C22H12MnO8 [P-1] by r2SCAN+rVV10 -> gravimetric heat capacity at constant volume (298 K) 0.919 J/(g K)
Al4GeS7 [Pmn21] by r2SCAN -> gravimetric heat capacity at constant volume (298 K) 0.629 J/(g K)
AuLaSrTe$_3$ [Pnma] by r2SCAN+rVV10 -> gravimetric heat capacity at constant volume (298 K) 0.182 J/(g K)
Ga$_3$PSe$_3$ [Pmn2$_1$] by r2SCAN -> gravimetric heat capacity at constant volume (298 K) 0.337 J/(g K)
Sc$_2$MnS$_4$ [C2/m] by r2SCAN -> gravimetric heat capacity at constant volume (298 K) 0.579 J/(g K)
NbTlOBr$_4$ [C2] by r2SCAN+rVV10 -> gravimetric heat capacity at constant volume (298 K) 0.256 J/(g K)
BaSiP2 [C2/c] by r2SCAN+rVV10 -> gravimetric heat capacity at constant volume (298 K) 0.382 J/(g K)
Cs2KCrF6 [Fm-3m] by r2SCAN+U -> gravimetric heat capacity at constant volume (298 K) 0.469 J/(g K)
Bi$_4$Ni$_4$Zr$_3$ [I-42m] by r2SCAN -> gravimetric heat capacity at constant volume (298 K) 0.194 J/(g K)
CrLi$_2$Cl$_4$ [C2/c] by r2SCAN+U -> gravimetric heat capacity at constant volume (298 K) 0.771 J/(g K)
3R-Lu$_2$CCl$_2$ by r2SCAN+rVV10 -> gravimetric heat capacity at constant volume (298 K) 0.256 J/(g K)
Sc$_2$Se$_2$S [C2/m] by r2SCAN -> gravimetric heat capacity at constant volume (298 K) 0.413 J/(g K)
MoMnTeO$_6$ [P2$_1$2$_1$2] by r2SCAN+U+rVV10 -> gravimetric heat capacity at constant volume (298 K) 0.459 J/(g K)
SnHg$_2$Se$_4$ [I-4] by r2SCAN+rVV10 -> gravimetric heat capacity at constant volume (298 K) 0.202 J/(g K)
Mg$_2$Ge$_3$O$_8$ [C2/m] by r2SCAN -> gravimetric heat capacity at constant volume (298 K) 0.575 J/(g K)
RuO(SO4) [C2/c] by r2SCAN -> gravimetric heat capacity at constant volume (298 K) 0.525 J/(g K)
α-cristobalite silica by r2SCAN -> gravimetric heat capacity at constant volume (298 K) 0.733 J/(g K)
MgCu$_2$O$_4$ [I4$_1$/a] by r2SCAN -> gravimetric heat capacity at constant volume (298 K) 0.599 J/(g K)
CrNdS$_3$ [Pnma] by r2SCAN -> gravimetric heat capacity at constant volume (298 K) 0.385 J/(g K)
Zn2CoWO6 [R3, No. 146] by r2SCAN+U -> gravimetric heat capacity at constant volume (298 K) 0.414 J/(g K)
hexagonal neodymium hydroxide by r2SCAN -> gravimetric heat capacity at constant volume (298 K) 0.578 J/(g K)
MgZnSe2 [Pmn21] by r2SCAN+rVV10 -> gravimetric heat capacity at constant volume (298 K) 0.375 J/(g K)
MgCuLaS$_3$ [P2$_1$/m] by r2SCAN -> gravimetric heat capacity at constant volume (298 K) 0.429 J/(g K)
In$_2$Ag$_2$Te$_3$Se [C2] by r2SCAN+rVV10 -> gravimetric heat capacity at constant volume (298 K) 0.214 J/(g K)
Rb$_2$GeS$_3$ [C2/m] by r2SCAN+rVV10 -> gravimetric heat capacity at constant volume (298 K) 0.408 J/(g K)
blödite-type Na$_2$Mn(SO$_4$)$_2$·4H$_2$O by r2SCAN+U -> gravimetric heat capacity at constant volume (298 K) 0.962 J/(g K)
indium monosulfide [R3m] by r2SCAN+rVV10 -> gravimetric heat capacity at constant volume (298 K) 0.322 J/(g K)
normal spinel magnesium gallate by r2SCAN -> gravimetric heat capacity at constant volume (298 K) 0.564 J/(g K)
AgAlO2 [Pna21] by r2SCAN -> gravimetric heat capacity at constant volume (298 K) 0.446 J/(g K)
manganese(II) phosphate fluoride [C2/c] by r2SCAN+U -> gravimetric heat capacity at constant volume (298 K) 0.645 J/(g K)
Mg$_7$Cu$_2$O$_9$ [P-1] by r2SCAN -> gravimetric heat capacity at constant volume (298 K) 0.774 J/(g K)
AlGaSrS$_4$ [P4/nbm] by r2SCAN -> gravimetric heat capacity at constant volume (298 K) 0.493 J/(g K)